Q: What does hybrid DFT (HSE06) give for an N dangling bond (backed by three Ga) near the interface of Al$_{2}$SiO$_{5}$ on GaN(0001) (1.1 Å into the GaN from interface 2, the N face, (000-1), of GaN against Al2SiO5, total charge +1, reaction: among the atoms of N-H + H on an anion, a step that breaks N-H, Al-O, O-H, O-Al, Al-O and Al-O and forms N-H, Al-O, O-Al, Al-O, O-Al and O-H) (remark: one path at one site in one model; an end point may not be fully relaxed; not checked against measurements)?
A: The final-state energy relative to the isolated neutral dangling bond, gas-phase H$_{2}$ and a hole at the GaN VBM is -5.43 eV.